Simulation summary

1. K3MgIn3Cl8 [R-3m]: r2SCAN+rVV10 quadrupole coupling size (Mg) 0.121 MHz, highest NQR line (Mg) 0.036 MHz, field gradient Vzz (In) 2.87 ×10²¹ V/m², field gradient's asymmetry (In) 0.61, quadrupole coupling size (In) 53.5 MHz, highest NQR line (In) 8.64 MHz
2. C18H32Cl2N12O4Zn [P-1, triclinic]: r2SCAN+rVV10 quadrupole coupling size (Cl) 3.65 MHz, highest NQR line (Cl) 1.84 MHz
3. C4H6N11NaO2 [C2/c, monoclinic]: r2SCAN+rVV10 quadrupole coupling size (O) 8.61 MHz, highest NQR line (O) 2.35 MHz
4. RbGeH2 [C2, monoclinic]: r2SCAN+rVV10 quadrupole coupling size (Ge) 54.6 MHz, highest NQR line (Ge) 8.88 MHz
5. MnSr2SbSe5 [Cmc2_1, orthorhombic]: r2SCAN+rVV10 quadrupole coupling size (Sb) 146 MHz, highest NQR line (Sb) 43.9 MHz
6. Nb3MgCa4N8 [R-3m, rhombohedral]: r2SCAN quadrupole coupling size (Nb) 40.3 MHz, highest NQR line (Nb) 6.71 MHz
7. Sr2Rh4CuSn3 [P-4m2]: r2SCAN quadrupole coupling size (Cu) 1.06 MHz, highest NQR line (Cu) 0.530 MHz
8. CdCu3K4F12 [Im-3m, cubic]: r2SCAN+U quadrupole coupling size (Cu) 173 MHz, highest NQR line (Cu) 86.5 MHz, field gradient Vzz (Cd) 0.028 ×10²¹ V/m², field gradient's asymmetry (Cd) 0.00
9. Ga3CoCa [I4mm, tetragonal]: r2SCAN quadrupole coupling size (Co) 26.0 MHz, highest NQR line (Co) 5.56 MHz
10. Cu2CsI2Br [P2_1/m, monoclinic]: r2SCAN+rVV10 quadrupole coupling size (Cu) 11.8 MHz, highest NQR line (Cu) 6.73 MHz, field gradient Vzz (Br) -14.0 ×10²¹ V/m², field gradient's asymmetry (Br) 0.43, quadrupole coupling size (Br) 104 MHz, highest NQR line (Br) 53.7 MHz
11. SrPtAs2 [P2/m]: r2SCAN quadrupole coupling size (As) 137 MHz, highest NQR line (As) 69.0 MHz
12. Gd2CuPo2O14S2 [P-1, triclinic]: r2SCAN+U quadrupole coupling size (Cu) 78.2 MHz, highest NQR line (Cu) 39.1 MHz, field gradient Vzz (Po) -73.9 ×10²¹ V/m², field gradient's asymmetry (Po) 0.39, field gradient Vzz (S) -1.16 ×10²¹ V/m², field gradient's asymmetry (S) 0.39